First-principles data

## Zn3La2 (space group P-3m1, trigonal)
PBEsol results
mean atomic volume: 21.6 Å^3/atom

## Ga4MgSr (space group P-6m2, hexagonal)
HISS results
mean atomic volume: 21.1 Å^3/atom

## MoVNb2 (space group Fm-3m, cubic)
PBEsol results
mean atomic volume: 15.8 Å^3/atom

## Ti3P (space group Pm-3n)
PBEsol results
mean atomic volume: 14.3 Å^3/atom